Boltzmann equation in r2SCAN predicts that NiPtO3 (nickel platinum oxide) (space group P21/c) (remark: without scattering by spins) has a ratio of the best direction's lattice thermal conductivity to the worst's at 300 K by the Boltzmann equation in r2SCAN of 1.42, a lattice thermal conductivity in its worst direction at 300 K by the Boltzmann equation in r2SCAN of 16.70 W/(m K) and a mean lattice thermal conductivity in r2SCAN at 300 K of 20.0 W/(m K). Boltzmann equation in r2SCAN gives CaZn7O8 (calcium zinc oxide) (space group P3m1) a ratio of the best direction's lattice thermal conductivity to the worst's at 300 K by the Boltzmann equation in r2SCAN of 1.09, a lattice thermal conductivity in its worst direction at 300 K by the Boltzmann equation in r2SCAN of 12.71 W/(m K), a mean width of the phonons, as a share of their frequency, at 300 K by the Boltzmann equation in r2SCAN of 1.33 % and a mean lattice thermal conductivity in r2SCAN at 300 K of 13.1 W/(m K). Boltzmann equation in r2SCAN+rVV10 gives Mg3VS4 (magnesium vanadium sulfide) (space group P-6m2) (remark: without scattering by spins) a ratio of the best direction's lattice thermal conductivity to the worst's at 300 K by the Boltzmann equation in r2SCAN of 1.46, a lattice thermal conductivity in its worst direction at 300 K by the Boltzmann equation in r2SCAN of 5.94 W/(m K) and a mean lattice thermal conductivity in r2SCAN with dispersion forces at 300 K of 7.8 W/(m K). Boltzmann equation in r2SCAN gives Y3RuO6 (yttrium ruthenium oxide) (space group R-3) (remark: without scattering by spins) a ratio of the best direction's lattice thermal conductivity to the worst's at 300 K by the Boltzmann equation in r2SCAN of 1.34, a lattice thermal conductivity in its worst direction at 300 K by the Boltzmann equation in r2SCAN of 6.23 W/(m K) and a mean lattice thermal conductivity in r2SCAN at 300 K of 7.6 W/(m K).